Calculations on ordered Hf₂Mo₀.₅W₀.₅Pb (space group P4/mmm) with PET-OMat-S (machine-learned potential) (remark: doubtful: it relaxed to a cell whose proportions differ from the given one's by over 8%) yield an energy relative to the composition-weighted average of Hf₂MoPb and Hf₂WPb in their P4/mmm forms of 1.793 meV atom⁻¹.